At the HSE06 level, AlBO3 (C2/m) shows a calculated band gap Eg of 8.32 eV.